First-principles data

1. NaMgScWO6 in P21: r2SCAN bulk modulus 147 GPa
2. tetragonal Zr3W2N3 in P4/nmm: r2SCAN bulk modulus 275 GPa